Task: estimate the DFT-PBEsol result for La3YS6 (P3m1) (-1.5% biaxial strain in the (11-20) plane).
Answer: energy difference ΔE with respect to the unstrained lattice 2.315 meV/atom and average in-plane normal stress (+ tensile, − compressive) -1.025 GPa